| compound | system | theory | remark | result |
|---|---|---|---|---|
| hydroxylated SnO₂(110) surface of rutile carrying 4.7 terminal plus 4.7 bridging OH per nm² | Ga atom (in CH4GaO; bonded to O and C, and to 2 O of the surface) of the adsorbed product of the step O-GaMe2* + H2O → O-GaMe(OH)* + CH4 (earlier: GaMe3 binds at O-H and loses Me as CH4), coverage 0.78 per nm² | PBEsol ΔSCF on r2SCAN+rVV10 geometries | its lab check passed, but had no case like this; its calibration, in a metal, may not carry over; the product may have lower forms | core-level Ga 2p3/2 binding energy (from the vacuum level of the adsorbate-free surface, calibrated to one measured line) 1122.65 eV |
| In₀.₅Ga₀.₅As(110) (clean surface) | surface Ga atom (bonded to 3 As, and to As of the adsorbate; 0.6 Å below the adsorbate-free surface's top heavy atom) beside intact adsorbed AsH3, coverage 0.69 per nm² | r2SCAN ΔSCF on r2SCAN+rVV10 geometries | its lab check passed, but had no case like this; the alloy is an ordered stand-in; its calibration, in a metal, may not carry over | core-level Ga 2p3/2 binding energy (from the vacuum level of the adsorbate-free surface, calibrated to one measured line) 1121.90 eV |
| GaN(101̄0) (clean surface) | surface Ga atom (bonded to H and 3 N; 0.2 Å above the adsorbate-free surface's top heavy atom) beside reacted SiH4 (split into SiH3 (on N) and H (on Ga)), coverage 1.01 per nm² | PBEsol ΔSCF on r2SCAN+rVV10 geometries | its lab check passed, but had no case like this; its calibration, in a metal, may not carry over; other products may be lower | core-level Ga 2p3/2 binding energy (from the vacuum level of the adsorbate-free surface, calibrated to one measured line) 1121.92 eV |
| beta-Ga₂O₃ (010) (clean surface) | surface Ga atom (bonded to 3 O, and to N of the adsorbate; level with the adsorbate-free surface's top heavy atom) beside intact adsorbed SiMe3(NMe2), coverage 0.73 per nm² | HSE06 ΔSCF on r2SCAN+rVV10 geometries | its lab check passed, but had no case like this; the surface is metastable, as it has a lower form; its calibration, in a metal, may not carry over | core-level Ga 2p3/2 binding energy (from the vacuum level of the adsorbate-free surface, calibrated to one measured line) 1123.03 eV |
| GaAs(110) (clean surface) | surface Ga atom (bonded to 3 As, and to N of the adsorbate; 0.2 Å below the adsorbate-free surface's top heavy atom; one of 2 alike) beside intact adsorbed Sn(NMe2)4, coverage 0.74 per nm² | r2SCAN ΔSCF on r2SCAN+rVV10 geometries | its lab check passed, but had no case like this; partly dissociated, with a bond stretched by over 18%; its calibration, in a metal, may not carry over | core-level Ga 2p3/2 binding energy (from the vacuum level of the adsorbate-free surface, calibrated to one measured line) 1121.75 eV |
| (101) surface of α-cristobalite SiO₂ with a single-silanol density of 4.9 nm⁻² | Ga atom (in C2H6Ga; bonded to H and C, and to 2 O of the surface) of the adsorbed product of the step O-GaEt2* → O-GaHEt* + CH2=CH2 (earlier: GaEt3 binds at O-H and loses Et as C2H6), coverage 0.61 per nm² | r2SCAN ΔSCF on r2SCAN+rVV10 geometries | its lab check passed, but had no case like this; its calibration, in a metal, may not carry over; the product may have lower forms | core-level Ga 2p3/2 binding energy (from the vacuum level of the adsorbate-free surface, calibrated to one measured line) 1123.23 eV |
| Si(100)-(2×1), with one NH2 and one H on each dimer, and every NH2 on the same side of the row | Ga atom (bonded to 3 C, and to N of the surface) of intact adsorbed GaEt3, coverage 0.85 per nm² | HSE06 ΔSCF on r2SCAN+rVV10 geometries | its lab check passed, but had no case like this; its calibration, in a metal, may not carry over | core-level Ga 2p3/2 binding energy (from the vacuum level of the adsorbate-free surface, calibrated to one measured line) 1120.00 eV |
| bare CoSi2(111), ending in a Si-Co-Si trilayer | Ga atom (bonded to 3 Cl, and to Co of the surface) of intact adsorbed GaCl3, coverage 0.91 per nm² | r2SCAN ΔSCF on r2SCAN+rVV10 geometries | its lab check passed, but had no case like this; partly dissociated, with a bond stretched by over 18%; its calibration, in a metal, may not carry over; at best metastable, as a reacted form is lower | core-level Ga 2p3/2 binding energy (from the Fermi level, calibrated to one measured line) 1117.47 eV |